Simulation summary

crystal; space group; functional; calculated band-gap energy [eV]
Mg4ZnO5; I4/m; mTASK; 5.4